When LiAgCu (space group Imma) is calculated with DFT-PBEsol (remark: without LO-TO splitting), the highest optical phonon frequency at Γ is 348 cm⁻¹.